First-principles data

Within HSE, KMnCl3 (010) (P2_1/m, #11) (7.8 Å thick film) (remark: not the ground state) is found to have an average nearest-neighbor distance of 2.515 Å, a slab thickness d between the centres of the outermost atoms of 6.124 Å and a shortest interatomic distance d_min of 2.299 Å. Within GW (G0W0@r²SCAN), a neutral vacant nitrogen site (Va(N)) (3-fold site) in AlB4N5 (I-4, #82) (supercell of 30 atoms) is found to have a theoretical maximum gap around the Fermi energy of 2.123 eV and a theoretical gap between the highest occupied and lowest unoccupied levels of 1.980 eV. AlHfNbO6 (100) (P4_2nm, #102) (7.0 Å thick film) was studied in r²SCAN, where its surface energy σ equals 1.35 J/m^2. A copper substitutional on iron (Cu(Fe)) in L21 Co2FeAl (x_Cu = 25%) was studied in GGA-PBEsol, where its lattice parameter a equals 5.616 Å, its average bond length at the dopant site (8 nearest neighbors) equals 2.455 Å and its ΔV/V (per-atom volumes) equals -0.547 %. A neutral vacant rhodium site (Va(Rh)) in Ca2RhZn3 (R-3m, #166) (supercell of 24 atoms) was studied in WC, where its electronic DOS in a window of about ±0.4 eV centered on the Fermi energy equals 0.571 states/eV per atom. A neutral vacant sulfur site (Va(S)) in ordered LaTe0.75S0.25 (R-3m, #166) (supercell of 32 atoms) was studied in r²SCAN, where its electronic DOS in a window of about ±0.4 eV centered on the Fermi energy equals 0.658 states/eV per atom. A strontium substitutional on rubidium (Sr(Rb)) (site 3 of 3) in ordered Rb1.5K0.5ZnGe (Pm, #6) (1 of 12 replaced) was studied in HSE, where its max. atomic spin moment m_s equals 0.025 μ_B. A neutral scandium-on-manganese antisite (Sc(Mn)) in spinel Sc2MnS4 (28-atom cell, chemical potentials of the pure elements) was studied in TM (remark: not the ground state; doubtful: it includes the strain energy of another functional's geometry), where its formation enthalpy equals -1.98 eV. Ba substituting for Y (site 1 of 2) in Y6PAs5 (C2/m) (1 in 18) was studied in BLYP (remark: doubtful: it includes the strain energy of another functional's geometry), where its substitutional energy equals 2.06 eV. Within GGA-PBEsol, FeCoPt (100) (Imm2, #44) (3.9 Å thick film) is found to have an average nearest-neighbor distance of 2.404 Å, a slab thickness d between the centres of the outermost atoms of 2.650 Å and a shortest interatomic distance d_min of 2.244 Å. Within r²SCAN, a neutral vacant scandium site (Va(Sc)) in Mg2Sc6C (Fm-3m, #225) (36-atom cell, chemical potentials of the pure elements) is found to have a formation enthalpy of 2.44 eV. A neutral phosphorus interstitial (P(i)) in Ga6P2As3Sb (Pmm2, #25) (24-atom cell, chemical potentials of the pure elements) was studied in DFT-LDA (remark: doubtful: it includes the strain energy of another functional's geometry), where its formation enthalpy equals 2.63 eV. Ta2CrS6 (P-31m, #162) was studied in r²SCAN+D3(BJ), where its mean atomic volume equals 19.3 Å³/atom. Within OFR2, TiMoAl4 (I-4m2, #119) is found to have an electronic DOS in a window of about ±0.4 eV centered on the Fermi energy of 0.625 states/eV per atom. Within HSE, the (100) surface of Ca2Ni2GaC (Immm) (6.0 Å film) is found to have a theoretical energy band gap of 0.00 eV. KNa4I5 (Immm) was studied in GGA-PBEsol, where its effective mass of electrons equals 0.27 m₀.